Calculated properties

r2SCAN run on CuYOTe (P4/nmm) finished: average Bader charge of Y = 2.14 e, average Bader charge of Cu = 0.24 e, average Bader charge of O = -1.44 e, average Bader charge of Te = -0.94 e
r2SCAN run on V6CoPt (Pm-3) finished: Im ε_inter at ħω = 0.5 eV = 99, Im ε_inter at ħω = 0.75 eV = 81, Im ε_inter at ħω = 1 eV = 60, Im ε_inter at ħω = 1.25 eV = 62, Im ε_inter at ħω = 1.5 eV = 57, Im ε_inter at ħω = 2 eV = 41
r2SCAN run on PdAgLa2O6 (P-1) finished: stiffness coefficient c45 = -1.0 GPa, stiffness coefficient c46 = -1.6 GPa, stiffness coefficient c56 = -0.2 GPa
r²SCAN+U shifted to the HSE06 gap run on ULiNa2Cl6 (R3) finished: direct absorption edge (α = 1 μm⁻¹) = 3.41 eV, computed onset energy in excess of the band gap Eg = 0.01 eV, direct absorption edge (α = 10 μm⁻¹) = 3.73 eV, coefficient of direct absorption for 589 nm light = 0.00 per μm, maximum theoretical PV efficiency for a 0.5-micrometer-thick absorber (direct absorption only) = 1.6 %
HSE06 run on VRb2I2Cl4 (I4/mmm) finished: computed bandgap energy = 1.40 eV
r²SCAN shifted to the HSE06 gap run on ULa2Sr3N6 (C2/m) finished: computed onset energy in excess of the band gap Eg = 0.32 eV, direct absorption edge (α = 10 μm⁻¹) = 2.62 eV, coefficient of direct absorption for 589 nm light = 0.00 per μm, maximum theoretical PV efficiency for a 0.5-micrometer-thick absorber (direct absorption only) = 13.9 %
r2SCAN run on SnCu2Ca2 (C2/c) (remark: metallic, and in good metals electrons carry most of the heat) finished: K/G = 1.96, speed of sound (longitudinal) = 4.37 km/s, transverse sound velocity = 2.41 km/s, average sound speed v_avg = 2.69 km/s, Debye temperature = 286 K, minimum lattice contribution to the thermal conductivity = 0.65 W/(m·K)
r²SCAN+rVV10 run on AuLaCaTe3 (P2_1/m) finished: ∂Eg/∂p = -43.3 meV/GPa, computed band-gap deformation potential dE_g/d ln V = 1.66 eV, computed volume deformation potential of the minimum direct band gap = 1.45 eV, bulk modulus B = 38.5 GPa
r2SCAN run on InRh2Nb2 (P4/mbm) finished: bulk modulus K = 193 GPa
r2SCAN run on Co3Mg2P (R-3m) finished: d ln M/d ln V = 1.22, bulk modulus B = 146 GPa
r²SCAN+rVV10 run on AsCl3 (P2_12_12_1) finished: V/N = 27.4 A^3/atom
r²SCAN+rVV10 shifted to the HSE06 gap run on RbFrH2Cl4 (I422) finished: direct absorption edge (α = 1 μm⁻¹) = 6.60 eV, computed onset energy in excess of the band gap Eg = 0.04 eV, direct absorption edge (α = 10 μm⁻¹) = 7.63 eV, coefficient of direct absorption for 589 nm light = 0.00 per μm, maximum theoretical PV efficiency for a 0.5-micrometer-thick absorber (direct absorption only) = 0.0 %
r2SCAN run on CoFe3 (Cmme) finished: V/N = 11.6 A^3/atom
r2SCAN run on Cu13Mg3 (P4mm) finished: spectral width of the indefinite-permittivity range = 0.00 eV, interband ε2 averaged over 800–2500 nm = 38
r2SCAN run on SrGeOS2 (P212121) finished: E_above_hull = 0.0 meV per atom, cohesive energy = 4.61 eV atom⁻¹, ρ = 3.44 g/cm³ [lab value: SrGeOS2 (orthorhombic): density 3.536 g/cm³ (calculated from X-ray cell)]
r2SCAN run on BaInNpO6 (P-31c) finished: neptunium 6d occupation number per atom = 1.7, occupied Np 6d band centre relative to the VBM = -3.14 eV, neptunium 5f occupation number per atom = 3.5, occupied Np 5f band centre relative to the VBM = -1.80 eV, oxygen 2p occupation number per atom = 4.7, occupied O 2p band centre relative to the VBM = -1.80 eV
r2SCAN run on CaPtIn3 (Pnma) finished: Ca 3d partial density of states at the Fermi level per eV per Ca atom = 0.23, Pt 5d partial density of states at the Fermi level per eV per Pt atom = 0.14, In 5s partial density of states at the Fermi level per eV per In atom = 0.038, In 5p partial density of states at the Fermi level per eV per In atom = 0.24
r²SCAN+rVV10 shifted to the HSE06 gap run on MoO3·H2O (P-1) finished: n (λ = 589 nm, E at 45° to b) = 1.94, refractive index for 589 nm light polarised at an angle of 10° to the a-axis = 1.96, n(589 nm) at 22° from c = 2.17
r2SCAN run on AlLiGeS4 (I-4) finished: effective mass of electrons in the (001) plane = 0.97 m_0, electron effective mass along [001] = 0.60 m_0
r2SCAN run on Gd2Re2C3 (C2/m) finished: E_f = -0.37 eV atom⁻¹
r²SCAN+U run on MnFe2F8 (I-42m) finished: site-averaged Mn spin moment (incl. induced contributions) = 5 μ_B, site-averaged Fe spin moment (incl. induced contributions) = 5 μ_B
r2SCAN run on CoIn8 (P-62m) finished: closest Co–In contact distance = 2.73 Å, dNN(In–In) = 3.03 Å
r2SCAN run on Rh3Ni2Ca (P6/mmm) finished: worst-axis ρ0λ = 9.23 ×10⁻¹⁶ Ω m²
r2SCAN run on NiRh2Cu (I-4m2) finished: g(EF) = 1.18 per eV per atom